Computed values

At the r2SCAN level, sodium iron trifluoride (space group Cmcm, No. 63) (antiferromagnetic order between adjacent (010) planes) (remark: doubtful: it includes the strain energy of another functional's geometry) shows an energy relative to the ferromagnetic start of -0.13 meV per Fe atom.
According to rSCAN, FeTh$_2$S$_5$ (space group C2/c, No. 15) (antiferromagnetic order between adjacent (001) planes) (remark: doubtful: it includes the strain energy of another functional's geometry) has an energy relative to the ferromagnetic start of -95.84 meV per Fe atom.
According to r2SCAN, FeLi$_2$Te$_2$ (space group P$\bar{4}$m2, No. 115) (nonmagnetic calculation) (remark: doubtful: it includes the strain energy of another functional's geometry) has an energy relative to the ferromagnetic start of 1848 meV per Fe atom.
According to PBEsol, NbFeAs$_2$Cl$_2$ (space group P$\bar{6}$m2, No. 187) (antiferromagnetic order between adjacent (10$\bar{1}$0) planes) (remark: doubtful: it includes the strain energy of another functional's geometry) has an energy relative to the ferromagnetic start of -12.29 meV per Fe atom.